{"compound": "cubic TiN(100) on a β-NaN₃(112̄0) substrate", "method": "r²SCAN+rVV10", "shortest nearest-neighbor distance across the interface [Å]": 2.47, "interface dipole Δ [eV]": 1.06}
{"compound": "trigonal AlPO₄(0001) on a trigonal GaPO₄(0001) substrate", "method": "r²SCAN+rVV10", "shortest nearest-neighbor distance across the interface [Å]": 1.74}
{"compound": "cubic LuMg(110) on a rock-salt MgO(100) substrate, coincidence cell 2", "method": "r²SCAN+rVV10", "shortest nearest-neighbor distance across the interface [Å]": 2.20, "interface dipole Δ [eV]": 2.43}
{"compound": "hexagonal V₂AlC(0001) on a cubic C(111) substrate", "method": "r²SCAN+rVV10", "shortest nearest-neighbor distance across the interface [Å]": 2.05}
{"compound": "C40 TaGe₂(101̄0) on a cubic NaF(100) substrate", "method": "r²SCAN+rVV10", "shortest nearest-neighbor distance across the interface [Å]": 2.12, "interface dipole Δ [eV]": 2.31}
{"compound": "rock-salt InTe(100) on a tetragonal ZrO₂(100) substrate, coincidence cell 3", "method": "r²SCAN+rVV10", "shortest nearest-neighbor distance across the interface [Å]": 2.14, "interface dipole Δ [eV]": 1.36}
{"compound": "P-3m1 MgCl2(0001) on P41212 SiO2(101)", "method": "r²SCAN+rVV10", "shortest nearest-neighbor distance across the interface [Å]": 1.83, "interface dipole Δ [eV]": -3.67}
{"compound": "P4/mbm V3B2(110) on Ia-3 In2O3(110)", "method": "r²SCAN+rVV10", "shortest nearest-neighbor distance across the interface [Å]": 1.86, "interface dipole Δ [eV]": 0.966}
{"compound": "bcc V(100) on a cubic BaZrO₃(100) substrate", "method": "r²SCAN+rVV10", "shortest nearest-neighbor distance across the interface [Å]": 2.00, "interface dipole Δ [eV]": 1.00}
{"compound": "Fd-3m LaRu2(111) on Fm-3m NaCl(100), fit 2", "method": "r²SCAN+rVV10", "shortest nearest-neighbor distance across the interface [Å]": 2.67, "interface dipole Δ [eV]": 0.731}
{"compound": "Im-3m V(110) on P-3m1 Mg3Sb2(0001)", "method": "r²SCAN+rVV10", "shortest nearest-neighbor distance across the interface [Å]": 2.66, "interface dipole Δ [eV]": 2.16}
{"compound": "TiSi₂(111) [Fddd] on a trirutile ZnSb₂O₆(100) substrate, coincidence cell 2", "method": "r²SCAN+rVV10", "shortest nearest-neighbor distance across the interface [Å]": 1.63, "interface dipole Δ [eV]": -1.69}
{"compound": "P63/mmc Ti(10-11) on I-42d MgSiAs2(100)", "method": "r²SCAN+rVV10", "shortest nearest-neighbor distance across the interface [Å]": 2.37, "interface dipole Δ [eV]": 0.341}
{"compound": "hexagonal Nb₂AlC(0001) on a cubic ScF₃(110) substrate", "method": "r²SCAN+rVV10", "shortest nearest-neighbor distance across the interface [Å]": 2.05, "interface dipole Δ [eV]": -1.58}
{"compound": "α-MoB(001) on a cubic AgSbF₆(100) substrate", "method": "r²SCAN+rVV10", "shortest nearest-neighbor distance across the interface [Å]": 2.24, "interface dipole Δ [eV]": -0.532}
{"compound": "R-3c LaCuO3(10-14) on Pnma CaTiO3(001)", "method": "r²SCAN+rVV10", "shortest nearest-neighbor distance across the interface [Å]": 1.95, "interface dipole Δ [eV]": 0.454}